Calculated properties

According to r2SCAN, strontium at the titanium position (SrTi) in rhombohedral BaTiO3 has a minimum Sr–O interatomic distance in charge state 0 of 2.28 Å and a Sr dopant offset from the lattice site at q = 0 of 0.30 Å.
At the HSE06 level, strontium at the yttrium position (SrY) in trigonal YOF (remark: this charge state isn't settled) shows a minimum Sr–O interatomic distance in charge state +3 of 2.39 Å, a Sr dopant offset from the lattice site at q = +3 of 0.15 Å, a minimum Sr–O interatomic distance in charge state +2 of 2.37 Å, a Sr dopant offset from the lattice site at q = +2 of 0.13 Å, a minimum Sr–O interatomic distance in charge state +1 of 2.38 Å and a Sr dopant offset from the lattice site at q = +1 of 0.08 Å.
At the r2SCAN level, strontium at the zirconium position (SrZr) in HfZrO4 (space group P2_1) (an ordered alloy) shows a minimum Sr–O interatomic distance in charge state +2 of 2.38 Å, a Sr dopant offset from the lattice site at q = +2 of 0.55 Å, a minimum Sr–O interatomic distance in charge state -1 of 2.32 Å and a Sr dopant offset from the lattice site at q = -1 of 0.13 Å.